{"compound": "α-cristobalite SiO2(101) slab with 4.9 single Si–OH groups per square nanometer of surface", "system": "reaction Si-O-H* + SiCl4 → Si-O-SiCl3* + HCl (next cycle's ligand exchange; following O-H* + SiCl4 → O-SiCl3* + HCl and then O-SiCl3* + H2O → O-SiCl2(OH)* + HCl and then O-SiCl2(OH)* + H2O → O-SiCl(OH)2* + HCl and then O-SiCl(OH)2* + H2O → O-Si(OH)3* + HCl; the grafted Si is bonded to one O of the surface), 1.63 nm² supercell", "method": "r²SCAN+rVV10", "new Si-O bond length in the product [Å]": 1.60, "new H-O bond length in the product [Å]": 0.96}